First-principles data

We ran r2SCAN+rVV10 on Na3PuSb2Te6 in C2/m, no. 12 and found that its conduction-band effective mass at 9° from the a axis is 7.5 m₀, its m_e*[010] is 8.2 m₀ and its electron m* at 9° relative to the a–b plane normal is 29 m₀.
We ran r2SCAN+rVV10 on Br5Fr2Sc in P4/mmm, no. 123 and found that its effective mass of electrons in the (001) plane is 15 m₀ and its electron effective mass m_e* along the c direction is 1.3 m₀.